## Sb2Se3 (space group Pnma)
PBE0@PBE results
remark: doubtful: the k-points may have missed a band edge, or a crossing of bands
calculated Eg: 1.87 eV
experiment: band gap 1.2 eV (300 K)

## La3FeAl2O9 (space group P-3m1), +1.8% shear strain between [1-100] and [11-20]
CHGNet 0.3.0 (machine-learned potential) results
strain-induced change in total energy: -1.009 meV atom⁻¹
stress in shear: 1.447 GPa

## Zn3S2Se (space group Imm2), -2% biaxial strain in the (010) plane
revPBE results
strain-induced change in total energy: 6.003 meV atom⁻¹
mean in-plane stress (negative in compression): -2.322 GPa

## GaInSeTe (space group P3m1), [0001], [11-20] shear strain component = +2.25%
r2SCAN meta-GGA results
calculated Eg: 0.39 eV